| crystal | space group | case | functional | remark | result |
|---|---|---|---|---|---|
| h-BN | P63/mmc | O on N's site, at the measured lattice, charge 0, spin 1/2, about Cs symmetry, nucleus: N with 3 B at 1.44 to 1.45 Å, 3.9 Å from the atom with the most spin, mean of 2 alike | PBEsol on HSE06 geometries | - | ¹⁴N isotropic hyperfine coupling constant 1.94 MHz; ¹⁴N anisotropic hyperfine constant b (A∥ = a + 2b) 0.20 MHz; ¹⁴N quadrupole coupling constant e²qQ/h 0.18 MHz; Voronoi spin population of the atom 0.005 electrons |
| layered hexagonal (held flat) Zn0.67Mg0.33O with uncompensated vacancies on 6.25% of the O sites | - | stress-free, one quasi-random Zn32Mg16O45 cell | HSE06 on r2SCAN+rVV10 geometries | this method missed its lab check | calculated band gap (counting any defect levels) 2.7 eV |
| amorphous multicomponent oxide with In, Ga and Zn cations in a mole ratio of 1:1:4 | - | Ga atom (bonded to 4 O; 3.17 Å from the defect) at interstitial H (charge -1; as a hydroxyl; nearest metals Zn at 2.5 Å, Zn at 2.5 Å, Zn at 2.5 Å, Zn at 2.6 Å and Zn at 3.1 Å) | r²SCAN | such values missed their lab check; a learned potential made the glass; metals trap two of the electrons, and in HSE06 such forms are almost never as stable as charge +1 | ⁷¹Ga C_Q -6.3 MHz; EFG asymmetry parameter η 0.22 |
| CO adsorbed on θ-TaN(0001), with a full layer of NH in the places of the next N | - | coverage 1.12 per nm², intact | vdW-DF2 | an idealized termination; a bond of the surface opens | shortest adsorbate–surface C–N distance 1.22 Å |
| SnO₂ (P42/mnm) with a substitutional germanium concentration of 1.7×10²¹ cm⁻³ (6.25% of the tin positions) | - | periodic array of neutral dopants, at the undoped r2SCAN lattice | r²SCAN | not checked against measurements | mean lattice strain Δa/a on cell relaxation -0.489 %; relative change in lattice parameter c on relaxing the cell -0.605 %; stress-free strain perpendicular to c -0.430 %; linear lattice strain per unit dopant concentration -2.83 Å3; calculated lattice-strain component of ΔE_g upon doping 0.175 eV |
| HCl-induced Ge–N bond rupture in the oxidized germanium nitride surface model Ge(OH)₃-NH₂ under aqueous conditions | - | 3 further explicit waters, etchant at 1 mol/L, its parts already together, associative path | r2SCAN-D4/SMD//B3LYP-D4 | this method missed its lab check | ΔG‡ at 25 °C (maximum rise in G from the reactants or any prior on- or off-path minimum) 43.3 kJ/mol; log10 of the pseudo-first-order Eyring rate constant per bond in s⁻¹ at 25 °C and 1 mol/L preassociated etchant 5.2 |
| the gas-phase dissociative electron attachment e⁻ + TeCl(OEt) → TeCl + OEt⁻ | - | - | r2SCAN-D4//ωB97X-D3(BJ) | not checked against measurements | thermodynamic threshold (T = 0 K) 0.56 eV |
| initially bare Cu(111), after adsorbing 6.1 I per nm² | - | removal of one surface atom as CuI(g), 0.66 nm² cell | r2SCAN+rVV10 | not checked against measurements; an upper bound | ΔE_removal at the most favorable site found, with any ligands drawn from the surface 4.79 eV |
| cyclo[CH(O)CHCHCHCHCH](ads) + O(ads) → cyclo[CCHCHCH(O)CHCH](ads) + OH(ads) on Mo(110) | - | - | RPBE//rev-vdW-DF2 | - | barrier height from the separately adsorbed reactants 1.76 eV |
| gas-phase reaction ZrF3 → ZrF2 + F | - | - | a collision-limit estimate on PBE0-D3(BJ) | not checked against measurements; a ground state's spin is unsure | upper bound on log10(k∞/s⁻¹) at 200 °C -55.5; upper bound on log10(k∞/s⁻¹) at 300 °C -42.8; upper bound on log10(k∞/s⁻¹) at 400 °C -33.9 |
| amorphous InGaZnO4 | - | O atom (bonded to 1 In, 1 Ga and 2 Zn; 3.43 Å from the defect) at interstitial H (charge +1; as a hydroxyl; nearest metals Ga at 2.6 Å, In at 2.6 Å, Zn at 2.6 Å, Zn at 2.9 Å and Ga at 3.2 Å) | HSE06 on r2SCAN geometries | such values missed their lab check; a learned potential made the glass; includes a lasting rearrangement of the glass | nuclear quadrupole coupling constant C_Q of ¹⁷O 3.37 MHz |
| second transition state in the aqueous cleavage of the Si-C bond of Si(OSiH3)2(OH)-CH3 (a cluster model of a low-k organosilicate) by water | - | 3 further explicit waters, in pure water, associative path; at this point: Si-C breaks and H transfer | ωB97M-V/SMD//B3LYP-D4 | - | Si-C Wiberg bond order (bond to the leaving group) 0.44; q_IAO(central Si) 1.81 e; IAO charge on the leaving C -0.88 e |